Simulation summary

LDA predicts that GeSi2N4 (space group Pm, #6) (-1% [010] uniaxial strain) has a volume of 10.9 Å³ per atom.

PBE+D3(BJ) gives SiC7 (space group P-6m2, #187) a volume of 10.3 Å³ per atom.